Simulation summary

SevenNet-0 (machine-learned potential) run on Fe3Pt6Ni2Ag (C2/m), +2.4% biaxial strain in the (010) plane finished: atomic volume = 14.6 Å^3/atom